Gallium replacing mercury (GaHg) (site 1 of 2) in ordered Mg0.25Hg0.75Se (I-42m, no. 121) (on 1 of 12 sublattice sites) was studied in AM05, where its substitution energy equals -0.18 eV.
A slab cut parallel to the (11-20) plane of AlBaCu2 (with a thickness of about 13 Å, orientation given in the ordered crystal's own axes) was studied in WC (remark: doubtful), where its density of states within about 0.2 eV of the Fermi level equals 0.759 states/eV per atom.
The (100) surface of Mg2CdSe2Te (Cmc21) (13.0 Å film) was studied in DFT-HSE06, where its ionization potential equals 6.42 eV.
A neutral V vacancy (site 1 of 3) in V7Ge (I4/mmm) (32-atom cell, Ge-rich) was studied in DFT-HSE06 (remark: doubtful: it includes the strain energy of another functional's geometry), where its defect formation energy equals 1.71 eV.
the Hf3Ni2Zn9(010) surface (Immm, no. 71) (9.1 Å thick) was studied in DFT-r2SCAN, where its calculated band gap equals 0.00 eV.
AsCuO4 (I41md, no. 109) was studied in MACE-MPA-0+D3(BJ) (machine-learned potential), where its energy of formation equals -0.97 eV per atom.
Within DFT-r2SCAN, the FeHfNiSi2(100) surface (I-4m2, no. 119) (7.4 Å thick) (remark: doubtful) is found to have a work function of 4.71 eV.
Within DFT (LDA), a (010) film of La5FeAg2 (about 12 Å thick (on the ordered crystal's own axes), with Ce for the outermost La) is found to have a work function of 3.29 eV.
Within DFT-r2SCAN, FeCoN2 (P-4m2) is found to have a density of states within about 0.4 eV of the Fermi level of 0.599 states/eV per atom and an energy of mixing from CoN and FeN in the F-43m structure of -18.42 meV/atom.
A nanosheet of CoI3 (R-3, no. 148) (layer count 1) was studied in rVV10, where its cleavage energy equals 0.33 J/m².
Within DFT-r2SCAN, bromine replacing selenium (BrSe) (site 3 of 3) in ordered Cd0.4Hg0.6Se0.6Te0.4 (Cm, no. 8) (on 1 of 9 sublattice sites) is found to have a lattice constant a of 7.843 Å, a lattice constant b of 4.531 Å, a lattice constant c of 18.41 Å, a mean distance from the doped site to its 4 nearest neighbours of 3.104 Å and a change in volume per atom of 2.039 %.
Within HSE06+D3(BJ), Bi substituting for Sn (site 4 of 7) in MgSn7O8 (I4mm) (1 in 14) is found to have a calculated gap between filled and empty levels of 0.000 eV.